With rev-vdW-DF2, we obtain for breakdown of Mo(CO)6* into Mo(CO)5* and CO* on an Mo(110) surface carrying a preadsorbed H layer of 11.4 atoms per nm² (1.75 nm² cell) (remark: this method missed its lab check on clean surfaces' barriers) an activation barrier from the adsorbed reactant of 0.05 eV, an energy of the transition state relative to the gas-phase reactant of -3.72 eV and an energy of the transition state less that on the clean surface, both relative to the gas of 0.88 eV.
With r2SCAN+rVV10//rev-vdW-DF2, we obtain for the reaction Ru(EtCp)* → Ru(cyclo[C(CH2CH3)CCHCHCH])* + H* on Ru(10-15) (remark: the same calculation in rev-vdW-DF2 missed its lab check; the barrier may be far too high, as the path may not begin at the reactant's lowest pose) an activation barrier from the adsorbed reactant of 1.12 eV.